α-cristobalite SiO2(101) surface with 4.9 single silanol groups per nm², band of the O-H stretch of weakly hydrogen-bonded OH bonded to Si and Zr (one mode per cell) at the reacting site after the step Zr-O-H* + HfCl4 → Zr-O-HfCl3* + HCl (earlier: ZrCl4 binds at O-H and loses Cl as HCl, then H2O replaces the grafted group's Cl with OH, releasing HCl (three times)), computational cell 1.6 nm² in area | GGA-PBEsol (remark: such values missed their lab check in r2SCAN+rVV10; the product may have lower forms) | ω_harm: 3456 cm-1